Calculated properties

| Compound | Symmetry | Functional | Result |
|---|---|---|---|
| Rb<sub>2</sub>CdAsH | P2<sub>1</sub>/m, no. 11 | r2SCAN+rVV10 | DOS effective mass m<sub>d</sub>* of the conduction band 0.59 m0; conduction-band effective DOS at 300 K 1.1e+19 per cm³; energy separation to the next conduction band 0.34 eV; effective mass of a hole (m*<sub>h</sub>) 2.3 m0; m<sub>h</sub>* (DOS) 6.5 m0; effective density of states for holes at T = 300 K 4.1e+20 per cm³ |
| CaLa2Pt4Ge3 | P-4m2 | r2SCAN | theoretical VBM–CBM gap 0.0 eV |
| CaLaAu<sub>2</sub>Zn<sub>2</sub> | P-3m1, no. 164 | r2SCAN | product of resistivity and electron mean free path along the least favourable axis 19.4 ×10⁻¹⁶ Ω m² |
| Y<sub>6</sub>Rh<sub>5</sub>In | Immm, no. 71 | r2SCAN | reflectance at 450 nm 37 %; reflectance at 550 nm 38 %; reflectance at 633 nm 50 %; reflectance at 650 nm 53 % |
| AgCd<sub>2</sub>GaS<sub>4</sub> | I-42m, no. 121 | r2SCAN | occupation n_4d per Ag atom 9.9; normalized first moment of the occupied Ag 4d projected density of states about the VBM -2.62 eV; occupation n_4d per Cd atom 10; normalized first moment of the occupied Cd 4d projected density of states about the VBM -7.96 eV; occupation n_4s per Ga atom 0.9; normalized first moment of the occupied Ga 4s projected density of states about the VBM -8.13 eV |
| Zr5Si3P | P63/mcm | r2SCAN | product of resistivity and electron mean free path along the least favourable axis 29.3 ×10⁻¹⁶ Ω m² |
| La2W3Si4 | P21/c | r2SCAN | occupation n_3p per Si atom 2.8; DOS-weighted average of E − E<sub>F</sub> over occupied Si 3p states -3.53 eV |
| HfCo<sub>2</sub>Ir | P4/mmm, no. 123 | r2SCAN | ε<sub>2</sub> at 0.5 eV excluding the intraband (Drude) term 26; ε<sub>2</sub> at 0.75 eV excluding the intraband (Drude) term 27; ε<sub>2</sub> at 1 eV excluding the intraband (Drude) term 34; ε<sub>2</sub> at 1.25 eV excluding the intraband (Drude) term 37; ε<sub>2</sub> at 1.5 eV excluding the intraband (Drude) term 30; ε<sub>2</sub> at 2 eV excluding the intraband (Drude) term 31 |